At the r2SCAN+rVV10 level, the band of the Mo-O stretch of O bonded to Mo and Si (mixed with the Si-O stretch of O bonded to Mo and Si; one mode per cell) at the reacting site before the step O-MoCl4* + AlEt3 → O-MoEtCl3* + AlEt2Cl (earlier: MoCl5 binds at O-H and loses Cl as HCl) on α-cristobalite SiO2(101) surface with 4.9 single silanol groups per nm² (simulation cell of 1.6 nm²) (remark: such values missed their lab check in r2SCAN+rVV10) shows a harmonic frequency of 954 cm⁻¹.